Task: estimate the ωB97X-D3(BJ) result for gaseous LaCl2(SH)⁻ (doublet, anion of: dichloro(sulfanyl)lanthanum).
Answer: La Hirshfeld charge 0.24 e, Hirshfeld (stockholder) charge of each Cl atom -0.42 e, q_Hirshfeld(SH) -0.39 e, La Hirshfeld spin population 0.95, per-atom Cl Hirshfeld spin population 0.02 and Hirshfeld spin population on the sulfanyl ligand 0.02

Q: What does scalar-relativistic MP2 give for the C + Cd system (two neutral atoms in free space) (b = 0 trajectory on the lowest electronic state found, as a function of relative translational energy) (remark: not checked against measurements)?
A: The minimum internuclear distance at a collision energy of 1 eV is 1.711 angstrom, the minimum internuclear distance at a collision energy of 3 eV is 1.540 angstrom, the minimum internuclear distance at a collision energy of 10 eV is 1.330 angstrom, the minimum internuclear distance at a collision energy of 30 eV is 1.089 angstrom, the minimum internuclear distance at a collision energy of 100 eV is 0.830 angstrom and the minimum internuclear distance at a collision energy of 300 eV is 0.625 angstrom.

Task: estimate the rev-vdW-DF2 result for the band of the symmetric C-H stretch of CH3 bonded to N (mixed with the C-H stretch of CH3 bonded to N; 2 modes per cell) at the reacting site after the step N-H* + HfCp(NMe2)3 → N-Hf(C5H5)(NMe2)2* + HNMe2 on β-Si3N4(0001) with surface densities of 6.0 nm⁻² for NH2 and 6.0 nm⁻² for NH (1.5 nm² surface cell) (remark: the product may have lower forms).
Answer: average interatomic distance in the bonds that stretch 1.112 angstrom

Q: What does HSE06 on r2SCAN+rVV10 geometries give for Hf0.5Zr0.5O2 with the monoclinic P21/c structure, Ga acceptors on 6.25% of the cation sublattice, O-site vacancies (1.56%) providing charge compensation (film constrained in plane to the (001) net of the polar phase, biaxially strained by 0%, own lowest-energy orientation, alloy modeled by one Hf15Zr15Ga2O63 SQS) (remark: not checked against measurements)?
A: The calculated VBM–CBM gap (counting any defect levels) is 5.42 eV.

Task: estimate the PBEsol (partly with r2SCAN force constants) + T-matrix and Boltzmann transport result for F on the N site (F_N) in c-BN (uncharged defects, concentration 1×10^20 cm^-3) (remark: the same calculation in r2SCAN missed its lab check; from a small supercell, whose images affect the defect strongly; rough, as a distortion around the defect is nearly unstable).
Answer: mode-averaged phonon scattering rate at 3 THz due solely to defect-induced mass disorder 0.0037 ns⁻¹, mode-averaged phonon scattering rate at 4 THz due solely to defect-induced mass disorder 0.012 ns⁻¹, mode-averaged phonon scattering rate at 6 THz due solely to defect-induced mass disorder 0.069 ns⁻¹, mode-averaged phonon scattering rate at 8 THz due solely to defect-induced mass disorder 0.25 ns⁻¹, mode-averaged phonon scattering rate at 12 THz due solely to defect-induced mass disorder 2.1 ns⁻¹ and mode-averaged phonon scattering rate at 16 THz due solely to defect-induced mass disorder 9.2 ns⁻¹

Q: What does r2SCAN+rVV10 give for a free-standing (001) film of 6 cation layers cut from antipolar orthorhombic (Pbca) HfO2 (indexed on a 10.0 × 5.2 × 5.0 Å cell, in-plane lattice relaxed, with areas as cut, bare) (remark: not checked against measurements)?
A: The surface energy (mean of both faces) is 2.20 J m-2, the excess energy over the monoclinic bulk crystal (space group P21/c) is 619.4 meV per cation, the parent bulk phase energy with the monoclinic (P21/c) bulk set to zero is 24.0 meV per cation and the absolute electrostatic potential energy difference between the vacuum regions on either side of the slab is 0.00 eV.

Q: What does transition-state theory on optB88-vdW//r2SCAN+rVV10 give for the reaction O-H* + Mo(PhEt)2 → O-Mo(PhEt)(PhEt·H)* (Mo(PhEt)2 = bis(ethylbenzene)molybdenum) at a full inhibitor layer of acetic acid (bound by AcOH + OH* → C2H3O2* + H2O; 3.4 per nm²), less one molecule per cell, on amorphous SiO2 surface with an OH density of 4.1 nm⁻² (surface cell area 1.45 nm², p = 10 Pa) (remark: not checked against measurements; a structure isn't fully relaxed; an unconfirmed saddle; one patch of a glass that a learned potential made; the slab has a lower form; with estimated vibrations)?
A: The log k (base 10, k in s⁻¹) for the surface reaction from the adsorbed state at 250 °C is -5.1.

Task: estimate the RPBE on r2SCAN geometries result for Al vacancy (v_Al) diffusion in TiAl3 [I4/mmm, No. 139] (matrix self-diffusion) (remark: not checked against measurements; an upper bound; activation energies built on it missed their lab check).
Answer: in-plane migration barrier, (001) plane 0.78 eV and upper-bound activation energy for migration in three dimensions 1.14 eV

Task: estimate the r2SCAN+rVV10 result for an α-In2Se3-type monolayer of Ga2S3 (at +1% biaxial strain, relaxed from a polar start, fourfold metal below and sixfold above) (remark: not checked against measurements).
Answer: lattice parameter a 3.629 angstrom, vertical centre-to-centre distance between the highest and lowest atoms 5.87 angstrom, height of the middle anion above the metals' mean 0.327 Å, out-of-plane polarization P_2D (positive upward) -13.87 pC/m, electrostatic potential difference (top vacuum minus bottom vacuum) -1.567 V and mean in-plane 2D stress (positive if tensile) 1.55 N/m

Q: What does HSE06 on r2SCAN geometries give for an In atom (neighbours O at 2.09, 2.11, 2.13, 2.13 and 2.16 Å; nearest metal In at 3.28 Å; 4.83 Å from the defect) at an O vacancy (charge +1; the missing O was bonded to 1 In and 2 Zn; nearest metals In at 1.7 Å, Zn at 2.1 Å, Zn at 2.7 Å, In at 3.6 Å and In at 3.6 Å) in amorphous InZnO_x (In/Zn = 5/1) (remark: a learned potential made the glass; this form is never the stable one in HSE06)?
A: The s-projected atomic spin population (PAW sphere) is 0.004 electrons, the spin-up minus spin-down p occupancy of the atom's PAW sphere is 0.003 electrons and the d spin density integrated over the atom's PAW sphere is 0.002 electrons.

Q: What does r2SCAN+rVV10 give for Si on the Sn site (Si_Sn) in alpha-SnO [P4/nmm, No. 129]?
A: The no. of unpaired electrons for defect charge +1 is 1 and the local magnetic moment on the Si atom in charge state +1, within its PAW sphere is 0.21 μB.

Task: estimate the HSE06 ΔSCF on r2SCAN+rVV10 geometries result for an Al atom (in C2H5Al; bonded to C, and to 3 O of the surface) of the adsorbed product of the step O-H* + O-AlEt2* → (O)2AlEt* + C2H6 (earlier: AlEt3 monomer binds at O-H and loses Et as C2H6) on α-Al2O3 (0001) (hydroxylated, bridging OH: 15.3 nm⁻²) (θ = 0.73 nm⁻²) (remark: its lab check passed, but had no case like this; the product may have lower forms).
Answer: Al 2p3/2 binding energy shift relative to the substrate peak -0.18 eV

Q: What does ωB97M-V//ωB97X-D3(BJ) give for the gas-phase ion-pair formation e⁻ + Ti(GeH3)Cl3 → TiCl3⁻ + GeH3⁺ + e⁻ (remark: not checked against measurements; far from the other functionals)?
A: The reaction threshold energy from thermochemistry at 0 K is 7.18 eV.

Task: estimate the optB88-vdW//rev-vdW-DF2 result for the reaction PF* → F* + P* on Rh(111) (remark: not checked against measurements).
Answer: ΔE of reaction with adsorbates at infinite separation 0.46 eV

Task: estimate the harmonic transition-state theory on RPBE//rev-vdW-DF2 result for surface decomposition of SiBr2CH3* to SiBrCH3* + Br* on the Si termination of TaSi2(10-12).
Answer: log10 k_f(200 °C) in s⁻¹ 13.0, log10 k_f(300 °C) in s⁻¹ 13.1, log10 k_f(400 °C) in s⁻¹ 12.9 and log10 of the reverse rate constant in s⁻¹ at 300 °C, per site at unit coverages 9.7

Task: estimate the B2GP-PLYP-D3(BJ)//ωB97X-D3(BJ) result for the reaction HfF4(NH3)(g) + e⁻ → HfF4⁻(g) + NH3⁺(g) + e⁻ (remark: not checked against measurements).
Answer: reaction threshold energy from thermochemistry at 0 K 10.70 eV

Task: estimate the r2SCAN with spin–orbit coupling result for Mg3Co2Ga7 [C2/c, No. 15] (structure optimized with r2SCAN, axes chosen so that b > c > a).
Answer: ⟨v_F⟩ 4.33 ×10⁵ m/s

Task: estimate the r2SCAN+rVV10 result for monoclinic P21/c HfO2 co-doped with Al (3.12%) and Nb (3.12%) on the cation sublattice (cell and ions relaxed to zero stress, single Hf30AlNbO64 SQS cell) (remark: not checked against measurements).
Answer: B_VRH 196 GPa and Hill-averaged shear modulus 101 GPa

Task: estimate the binary-encounter-Bethe (BEB) theory on Hartree-Fock orbitals with an ωB97M-V threshold result for gaseous IrH(CO) (name: carbonylhydridoiridium) (remark: not checked against measurements; Hartree-Fock's electronic state may differ from DFT's).
Answer: total ionisation cross section σ_ion for 70 eV electrons 9.78 Å², total ionisation cross section σ_ion for 100 eV electrons 9.60 Å², total ionisation cross section σ_ion for 200 eV electrons 7.82 Å², total ionisation cross section σ_ion for 500 eV electrons 4.72 Å² and total ionisation cross section σ_ion for 1000 eV electrons 2.89 Å²

Q: What does r2SCAN+rVV10 give for the etch step (*Si)SiH3 + *Ge-H → *Si + *Ge + SiH4(g) (SiH4 leaving, with a neighbour's H; once the site has reacted with 2 H2) on Si0.5Ge0.5(100)-(2×1), with one H on each dimer atom (at the Si that starts bonded to H at 1.48, H at 1.48, H at 1.49 and Si at 2.35 Å, whose 2.35 Å bond breaks, 1.22 nm² cell) (remark: its k-points omit Γ, so the gap may be too wide; may include the relief of strain in an etched pit; one random arrangement of the alloy)?
A: The slab HOMO energy vs. vacuum after reaction, with any gas-phase product removed is -5.17 eV and the lowest unoccupied energy level of the slab relative to vacuum after the reaction step and removal of any gaseous product is -4.49 eV.

Task: estimate the r2SCAN+rVV10//rev-vdW-DF2 result for the bond scission of adsorbed AlHCl2 that gives AlHCl* and Cl* on copper (111) (remark: this method puts whole depositions too far uphill).
Answer: ΔE of reaction with adsorbates at infinite separation 0.19 eV

Task: estimate the hybrid DFT (HSE06) result for N on the O site (N_O) in monoclinic ZrO2 [P2_1/c, No. 14] (charge +2, spin 1/2, on the O site with 3 Zr at a mean 2.09 Å, about C1 symmetry, nucleus: O with 3 Zr at 2.06 to 2.13 Å, 2.72 Å from the atom with the most spin).
Answer: oxygen-17 hyperfine interaction tensor eigenvalue closest to zero -3.94 MHz, intermediate-magnitude principal value of the ¹⁷O hyperfine tensor -4.01 MHz, oxygen-17 hyperfine interaction tensor eigenvalue farthest from zero -17.4 MHz and core contribution to the ¹⁷O Fermi contact term 3.51 MHz

Task: estimate the a collision-limit estimate on CCSD(T)//PBE0-D3(BJ) result for the gas-phase reaction ZrCl3(SH) → ZrCl3 + SH (remark: not checked against measurements).
Answer: log10 of the upper-bound first-order rate constant (s⁻¹) in the high-pressure limit at 200 °C -22.4, log10 of the upper-bound first-order rate constant (s⁻¹) in the high-pressure limit at 300 °C -15.6 and log10 of the upper-bound first-order rate constant (s⁻¹) in the high-pressure limit at 400 °C -10.8

Q: What does r2SCAN+rVV10 give for ZnEt2 adsorbed on bare hexagonal La2O3(0001) (intact molecule, surface coverage 0.83 nm^-2)?
A: The min. d(C–La), adsorbate C to surface La is 3.22 angstrom, the min. d(H–La), adsorbate H to surface La is 2.67 angstrom, the min. d(Zn–O), adsorbate Zn to surface O is 2.07 angstrom and the maximum change in Zn–C bond length upon adsorption is 0.051 angstrom.

Task: estimate the LAK on r2SCAN geometries result for an O atom (bonded to 1 In and 2 Ga; 2.60 Å from the defect) at interstitial H (charge -1; as H on metal; nearest metals In at 1.9 Å, In at 1.9 Å, Ga at 2.5 Å, Ga at 2.6 Å and In at 3.2 Å) in amorphous InGaO_x (In/Ga = 2/1) (remark: such values missed their lab check; a learned potential made the glass; usually not the lowest form at this charge; includes a lasting rearrangement of the glass).
Answer: ¹⁷O QCC (C_Q) 5.21 MHz

Task: estimate the PW6B95-D3(BJ) on a saddle from the learned potential OrbMol-v2 result for the gas-phase reaction RuO4 + Si(OH)3(Si(OH)3) → RuO2(OSi(OH)3)2 (second reactant: a molecular model of an oxygen vacancy, which is an Si-Si bond; surface modeled: silica) (remark: not checked against measurements; DFT didn't confirm this saddle).
Answer: singlet TS electronic energy with respect to the isolated reactants -3.3 kJ mol⁻¹

Task: estimate the harmonic transition-state theory on rev-vdW-DF2 result for the bond scission of adsorbed CH3CH2CH2CH2 that gives CH3CH2CH2CH* and H* on ruthenium (10-15) (remark: this method missed its lab check on barriers).
Answer: log10 k_f(200 °C) in s⁻¹ 8.9, log10 k_f(300 °C) in s⁻¹ 9.7, log10 k_f(400 °C) in s⁻¹ 10.2 and log10 of the reverse rate constant in s⁻¹ at 300 °C, per site at unit coverages 7.2

Q: What does ωB97X-D3(BJ) give for gaseous VO(OiPr)2 (name: diisopropoxooxovanadium)?
A: The V Hirshfeld charge is 0.58 e, the q_Hirshfeld(terminal O on central V) is -0.36 e, the Hirshfeld charge on each isopropoxo ligand is -0.11 e, the V Hirshfeld spin population is 1.02, the Hirshfeld spin density on the terminal O of the central V atom is -0.03 and the Hirshfeld spin population on each isopropoxo ligand is 0.01.

Task: estimate the rev-vdW-DF2 result for the reaction Ni(PF3)4(g) + Al(C2H5)3(g) → NiAl(s) + 4 PF3(g) + 3 C2H4(g) + 3/2 H2(g) (remark: this method missed its lab check, putting depositions too far uphill).
Answer: ΔE_rxn (electronic) 3.25 eV, ΔG at 200 °C with each gas at 1 bar -1.79 eV, ΔG at 300 °C with each gas at 1 bar -2.70 eV and ΔG at 400 °C with each gas at 1 bar -3.60 eV

Task: estimate the r2SCAN+rVV10 result for Ti-substituted ZrO2 with the tetragonal P42/nmc structure and an Ti cation fraction of 12.5% (film constrained in plane to the (111) net of the polar phase, biaxially strained by +2%, own lowest-energy orientation, alloy modeled by one Zr28Ti4O64 SQS) (remark: the tetragonal cell is distorted, and is tetragonal only on average).
Answer: mean BEC of Ti 5.28 e, mean BEC of Zr 5.43 e and mean BEC of O -2.70 e

Task: estimate the B2GP-PLYP-D3(BJ)//ωB97X-D3(BJ) result for gaseous GeF2 (name: difluorogermylene) (remark: not checked against measurements).
Answer: adiabatic ionization energy 11.50 eV, EA_vert 0.55 eV, electron affinity (adiabatic) 0.72 eV and anion VDE 0.88 eV

Q: What does LAK on r2SCAN geometries give for an O atom (bonded to 1 In and 2 Ga; to 1 In and 3 Ga without the defect; 3.57 Å from the defect) at interstitial H (charge -1; as H on metal; nearest metals In at 1.9 Å, In at 2.3 Å, Ga at 3.2 Å, In at 3.2 Å and In at 3.3 Å) in amorphous InGaZnO4 of low density (5.53 g/cm³) (remark: such values missed their lab check; a learned potential made the glass; usually not the lowest form at this charge; the sign means little, as η is near 1)?
A: The ¹⁷O QCC (C_Q) is 3.75 MHz.